Simulation summary

With r²SCAN+SOC, we obtain for iridium on the zinc site (Ir(Zn)) in Ti2ZnN (space group P63/mmc) (1 in every 8 substituted) a density of states within about 0.4 eV of the Fermi level of 0.527 states/eV per atom.

With hybrid DFT (HSE06), we obtain for the neutral carbon interstitial (C(i)) in CoPtNi3Al3 (space group Pm) (24-atom simulation cell) a density of states within about 0.4 eV of the Fermi level of 0.297 states/eV per atom.

Calculations on CaLaGaSi (space group Amm2) with DFT-PBEsol yield a density of states within about 0.4 eV of the Fermi level of 0.558 states/eV per atom.

Calculations on V2FeGa (space group Ama2) with DFT-PBEsol yield a density of states within about 0.4 eV of the Fermi level of 0.748 states/eV per atom.

Calculations on gold on the copper site (Au(Cu)) in Cu3Au-type PdCu3 (3.7% Au doping) with DFT (r2SCAN) yield a density of states within about 0.4 eV of the Fermi level of 0.339 states/eV per atom.

With MVS, we obtain for HfZrN2 (space group P-6m2) a density of states within about 0.4 eV of the Fermi level of 0.241 states/eV per atom.

With r²SCAN+SOC, we obtain for copper on the magnesium site (Cu(Mg)) in MgHfZn2 (space group Fm-3m) (1 in every 8 substituted) a density of states within about 0.4 eV of the Fermi level of 0.292 states/eV per atom.

Calculations on a neutral gold vacancy (V(Au)) (12-fold site) in Au8AgIn2 (space group Immm) (33-atom simulation cell) with WC yield a density of states within about 0.4 eV of the Fermi level of 0.322 states/eV per atom.

Calculations on Zr6C3N2 (space group C2/m) with DFT (LDA) yield a density of states within about 0.4 eV of the Fermi level of 0.317 states/eV per atom.

Calculations on arsenic on the tin site (As(Sn)) (next to 4 Ag, 2 Cu and 8 Ni) in Ni8AgCu3Sn4 (space group P4/mmm) (1 in every 8 substituted) with DFT (r2SCAN) yield a density of states within about 0.4 eV of the Fermi level of 0.546 states/eV per atom.

With rev-vdW-DF2, we obtain for a neutral zinc vacancy (V(Zn)) in LaIrZn (space group Pnma) (24-atom simulation cell) a density of states within about 0.4 eV of the Fermi level of 0.491 states/eV per atom.

With vdW-DF2, we obtain for Th2Pd2In (space group P4/mbm) a density of states within about 0.4 eV of the Fermi level of 0.730 states/eV per atom.

With DFT-PBEsol, we obtain for Nb substituting for Ti (next to 1 Pd and 13 Ti) in Ti4Pd (space group I4/mmm) (1 in 20) a density of states within about 0.4 eV of the Fermi level of 1.235 states/eV per atom.

With hybrid DFT (HSE06), we obtain for aluminum on the silicon site (Al(Si)) in MgLaRhSi2 (space group I-4m2) (1 in every 10 substituted) a density of states within about 0.4 eV of the Fermi level of 0.403 states/eV per atom.

Calculations on SrGaSi (space group P-6m2) with DFT (r2SCAN) yield a density of states within about 0.4 eV of the Fermi level of 0.330 states/eV per atom.

With hybrid DFT (HSE06), we obtain for a neutral barium interstitial (Ba(i)) in Ba2Sr3Ga5Sn (space group P-6m2) (33-atom simulation cell) a density of states within about 0.4 eV of the Fermi level of 0.234 states/eV per atom.